Simulation summary

crystal; symmetry; system; method; remark; hole mass (harmonic mean over directions) [m_e]
triclinic NbSe2IBr; P-1, no. 2; -; r2SCAN+D3(BJ); doubtful; 1.485
trigonal BiSeBr; P3m1, no. 156; free-standing 2D crystal, 2-layer stack; DFT-LDA; -; 1.052